C_O–F_O in o-HfO2 in Pca2_1 (charge +2, spin 1/2, on the O site with 3 Hf at a mean 2.10 Å and the O site with 3 Hf at a mean 2.10 Å, about C1 symmetry, nucleus: O with 3 Hf at 2.04 to 2.12 Å, 2.71 Å from the atom with the most spin) was studied in DFT-HSE06 (remark: the electron may be partly the host's own), where its ¹⁷O Fermi contact term equals -7.42 MHz, its anisotropic part b of the ¹⁷O hyperfine interaction (A∥ = a_iso + 2b) equals -3.22 MHz, its C_Q(¹⁷O) equals 1.89 MHz, its EFG asymmetry parameter η equals 0.37, its net spin within the atom's Voronoi cell equals 0.023 electrons and its site-projected net spin of s character (PAW sphere) equals 0.001 electrons. Nb_Zr–V_O in monoclinic ZrO2 (charge +2, spin 1/2, on the O site with 3 Zr at a mean 2.09 Å, about C1 symmetry, nucleus: O with 3 Zr at 2.07 to 2.11 Å, 3.64 Å from the atom with the most spin) was studied in DD-PBE0 on HSE06 geometries, where its ¹⁷O Fermi contact term equals -4.35 MHz, its anisotropic part b of the ¹⁷O hyperfine interaction (A∥ = a_iso + 2b) equals -1.25 MHz, its C_Q(¹⁷O) equals -1.00 MHz and its net spin within the atom's Voronoi cell equals 0.016 electrons. La_Al–H_i in alpha-Al2O3 (charge 0, spin 1/2, about C1 symmetry, nucleus: O with 3 Al at 1.86 to 1.92 Å, 1 H at 2.01 Å and 1 La at 2.49 Å, 2.01 Å from the atom with the most spin) was studied in DD-PBE0 on HSE06 geometries (remark: this charge is never the stable one), where its ¹⁷O Fermi contact term equals -52.8 MHz, its anisotropic part b of the ¹⁷O hyperfine interaction (A∥ = a_iso + 2b) equals -13.3 MHz, its C_Q(¹⁷O) equals 2.99 MHz and its net spin within the atom's Voronoi cell equals 0.072 electrons.